Simulation summary

FeNiSi (Pnma)
functional: r2SCAN meta-GGA
formation energy: -0.35 eV atom⁻¹

ZrAs (Fm-3m), (100) surface
functional: r2SCAN+rVV10
γ$_{surf}$: 0.86 J/m2

CrIr3 (Pm-3m)
functional: r2SCAN meta-GGA
formation energy: -0.25 eV atom⁻¹

Rh$_5$Ga$_6$ (Immm), (100)-oriented surface
functional: r2SCAN meta-GGA
γ$_{surf}$: 1.31 J/m2

PrPt$_4$In (F$\bar{4}$3m)
functional: r2SCAN meta-GGA
compression modulus: 167 GPa

Hf2CoSi2 (C2/m), (10-1) surface
functional: r2SCAN meta-GGA
γ$_{surf}$: 2.37 J/m2

SrLuCuS$_3$ (Cmcm), (011)-oriented surface
functional: r2SCAN meta-GGA
γ$_{surf}$: 0.59 J/m2

CrFe$_2$B$_4$ (Immm)
functional: r2SCAN meta-GGA
shear modulus μ: 191 GPa
elastic modulus (E): 456 GPa

Mn$_2$CoAl$_2$B$_2$ (Cmmm)
functional: r2SCAN meta-GGA
compression modulus: 147 GPa

LuAM (P2$_1$/c)
functional: PBE0
net magnetic moment μ: 0.00 μ_B/atom

mercury (R$\bar{3}$m), (02$\bar{2}$1)-oriented surface
functional: r2SCAN meta-GGA
γ$_{surf}$: 0.27 J/m2

lanthanum(III) tungstate (C2/c)
functional: r2SCAN, quasi-harmonic to first order
mean linear thermal expansion coefficient at 300 K from r2SCAN: 6.4 ppm/K
r²SCAN mean coefficient of linear thermal expansion (CLTE) between 300 and 1000 K: 7.3 ppm/K
average Grüneisen parameter at 300 K (r2SCAN): 0.58
α$_V$ B$_T$ (300 K, r²SCAN): 1.19 MPa/K